Formula & Space group & Method & Remark & Result \\
\hline
SnSbSe$_2$ & P2$_1$/m & r2SCAN+rVV10 & has imaginary modes & softest phonon mode frequency (negative if unstable) -64 cm-1; highest lattice vibrational frequency 217 cm-1 \\
Ca$_2$Ba$_2$P$_2$Se & I4/mmm & r2SCAN+rVV10 & has imaginary modes & softest phonon mode frequency (negative if unstable) -129 cm-1; highest lattice vibrational frequency 402 cm-1; maximum ω$_{LO}$(Γ) 402 cm-1 \\
Ta$_2$Co$_2$O$_7$ & C2/m & r2SCAN+U & has imaginary modes & softest phonon mode frequency (negative if unstable) -95 cm-1; highest lattice vibrational frequency 1009 cm-1; maximum ω$_{LO}$(Γ) 1008 cm-1 \\
Ba3Sr4(BO3)3F5 & P63mc & r2SCAN meta-GGA & has imaginary modes & softest phonon mode frequency (negative if unstable) -93 cm-1; highest lattice vibrational frequency 1321 cm-1; maximum ω$_{LO}$(Γ) 1321 cm-1 \\